{"compound": "Cs2PoI6", "space_group": "Fm-3m", "method": "HSE06", "theoretical band gap [eV]": 2.46}
{"compound": "Ba2Ag2Sn", "space_group": "C2/c", "method": "HSEsol", "theoretical band gap [eV]": 0.00}
{"compound": "VNi3", "space_group": "Pmmn", "system": "(100) surface, 6.1 Å film", "method": "r2SCAN", "theoretical band gap [eV]": 0.00}
{"compound": "K2AgSb", "space_group": "Cmcm", "method": "HSE06", "theoretical band gap [eV]": 1.69}
{"compound": "Au3Sb2", "space_group": "Ibam", "system": "(010) surface, 17.0 Å film", "method": "LDA", "theoretical band gap [eV]": 0.00}
{"compound": "BaZnIn3", "space_group": "I4mm", "system": "(100) surface plane, 4.7 Å thick film", "method": "r2SCAN+rVV10", "theoretical band gap [eV]": 0.00}
{"compound": "Y2Sc2CSb2", "space_group": "I4/mmm", "system": "(100) surface, 6.7 Å film", "method": "PBEsol", "theoretical band gap [eV]": 0.00}
{"compound": "CoSe2", "space_group": "Fd-3m", "system": "(001) surface, 7.2 Å film", "method": "PBEsol", "theoretical band gap [eV]": 0.00, "experiment": "bulk CoSe2 (phase not stated): band gap = 0 eV (a metal, no gap)"}